{"compound": "Fe3TiN4", "space_group": "I-42m", "method": "PBEsol+DMFT at 600 K with a fixed double counting", "magnetic ions' share of the states at the poorer edge of the gap by DMFT, taken as 0 if there is no gap or a wide band sets it [%]": 0.00}
{"compound": "Fe6InSn", "space_group": "P-6m2", "system": "double counting: fixed, bands: pbesol, kelvin: 600", "method": "PBEsol+DMFT at 600 K with a fixed double counting", "magnetic ions' share of the states at the poorer edge of the gap by DMFT, taken as 0 if there is no gap or a wide band sets it [%]": 0.00, "mean lasting moment of the Fe atoms by DMFT [μB]": 1.92}
{"compound": "Cr8Ru16CuAl7", "space_group": "Fm-3m", "system": "double counting: fixed, bands: r2scan, kelvin: 600", "method": "r2SCAN+DMFT at 600 K with a fixed double counting", "magnetic ions' share of the states at the poorer edge of the gap by DMFT, taken as 0 if there is no gap or a wide band sets it [%]": 0.00}
{"compound": "Ba2Nb5O9", "space_group": "P4/mmm", "method": "r2SCAN+DMFT at 600 K", "magnetic ions' share of the states at the poorer edge of the gap by DMFT, taken as 0 if there is no gap or a wide band sets it [%]": 0.00}
{"compound": "MoCo", "space_group": "P4/mmm", "system": "double counting: fixed, bands: r2scan, kelvin: 600", "method": "r2SCAN+DMFT at 600 K with a fixed double counting", "magnetic ions' share of the states at the poorer edge of the gap by DMFT, taken as 0 if there is no gap or a wide band sets it [%]": 0.00}
{"compound": "Ti2VRu6Ge3", "space_group": "I4/mmm", "system": "double counting: fixed, bands: r2scan, kelvin: 600", "method": "r2SCAN+DMFT at 600 K with a fixed double counting", "magnetic ions' share of the states at the poorer edge of the gap by DMFT, taken as 0 if there is no gap or a wide band sets it [%]": 0.00}
{"compound": "Sr4Tc5O15", "space_group": "P4/m", "system": "double counting: following, bands: pbesol, kelvin: 600", "method": "PBEsol+DMFT at 600 K", "magnetic ions' share of the states at the poorer edge of the gap by DMFT, taken as 0 if there is no gap or a wide band sets it [%]": 0.00}
{"compound": "Co3Rh4Pt", "space_group": "P4/mmm", "system": "double counting: fixed, bands: r2scan, kelvin: 300", "method": "r2SCAN+DMFT at 300 K with a fixed double counting", "magnetic ions' share of the states at the poorer edge of the gap by DMFT, taken as 0 if there is no gap or a wide band sets it [%]": 0.00}